Computed values

| Crystal | Symmetry | Method | Remark | Mixing energy relative to In$_2$Ga$_2$SSe$_3$ and In$_2$Ga$_2$TeSe$_3$ in the P3m1 structure [meV atom⁻¹] |
|---|---|---|---|---|
| In6Ga6TeS2Se9 | P31m | PBE+D3 | doubtful: it includes the strain energy of another functional's geometry | -4.605 |